DFT results

- orthorhombic Ga6O14Ra5 (space group Cmc21), (001) surface plane: r²SCAN (remark: may be polar) surface energy per unit area 0.89 J/m^2
- orthorhombic Ho2Nb3Si4 (space group Pnma), (010) surface plane: r²SCAN r2SCAN molecular adsorption energy of N2 -1.03 eV
- orthorhombic Cl4CuLiMn (space group Imma): r2SCAN+U+rVV10 calculated density 3.24 g/cm3, decomposition energy ΔEd (compound minus competing phases) 10 meV per atom
- tetragonal GaSe4Y5 (space group I4/m): r²SCAN V/N 24.4 Å^3/atom